[r2SCAN] O vacancy near the interface of monoclinic ZrO₂(001) on amorphous SiO₂, 4.6 Å into the amorphous SiO2 from interface 2, at a site bonded to 2 Si (remark: one site in one model; not converged with the cell's size; the same calculation in HSE06 missed its lab check): transition level above valence band of monoclinic ZrO2 (+2/0) = 1.50 eV